When a full inhibitor layer of benzaldehyde (bound by benzaldehyde → C7H5O* + ½ H2) on bare molybdenum(110) (grafting density 2.0 molecules/nm², 1.54 nm² simulation cell) is calculated with r2SCAN+rVV10, the ⟨d(O–Mo)⟩ for bonds to the surface is 2.14 Å, the ⟨d(C–Mo)⟩ for bonds to the surface is 2.42 Å, the mean charge of a molecule's largest adsorbed fragment from Bader analysis is -1.98 e and the Δμ per cell vs. the uninhibited surface (positive for positive end outward) is 0.79 e Å.